DFT results

At the vdW-DF2 level, SF4 on the Ru(0001) surface covered by one monolayer of H occupying fcc threefold hollows (adsorbed without dissociation, 0.99/nm²) (remark: not checked against measurements) shows a binding energy to the surface (negative if bound) of -0.27 eV.